Calculated properties

1. Ni3Au2AgGa2 (space group Amm2): PET-OMat-S (machine-learned potential) cell volume per atom 14.6 Å³/atom
2. InRh6V (space group P4/mmm): MACE-MPA-0 (machine-learned potential) lowest optical-branch frequency at the BZ center (negative for an imaginary mode) 96.82 cm-1
3. As3La4PPd2Pt2 (space group C2), +1% (001) biaxial strain: DFT-r2SCAN first-shell As bond distance (max.) 2.583 Å, strain component in the direction normal to (001) -0.818 %
4. AuCs3PRb2Sb (space group R3m): MS0 formation enthalpy -0.45 eV/atom
5. AlCo2Mn (space group Pm-3m): PBEsol+DMFT largest long-lived d-shell local moment in the paramagnetic state 3.427 μB, max. instantaneous d moment 3.618 μB
6. C4H12I4N2 (space group P-1): DFT-r2SCAN first-shell H bond distance (max.) 1.091 Å
7. Al5AsIn3Sb7 (space group R3m): mBEEF (remark: doubtful: it includes the strain energy of another functional's geometry) formation enthalpy -0.26 eV/atom
8. ordered Cd0.375Hg0.625O (space group P1), at 8 GPa: HSE12s computed lowest direct bandgap 1.642 eV
9. Pb3SSeTe (space group P3m1): DFT-r2SCAN cell volume per atom 30.2 Å³/atom
10. L10 AuCu, -4.5% (100) biaxial strain: HLE17 N(E) within ~0.2 eV of E_F 0.239 states/eV per atom, average v_F 13.23 10⁵ m/s
11. Mn2ZrCSi (space group Cmcm), spins ferromagnetic: DFT-PBEsol N(E) within ~0.4 eV of E_F 0.699 states/eV per atom, degree of spin polarisation around E_F -3.67 %, largest local magnetic moment (spin contribution) 0.809 μB
12. Ga4ScZr (space group P6/mmm): DFT-PBEsol lowest optical-branch frequency at the BZ center (negative for an imaginary mode) 59.74 cm-1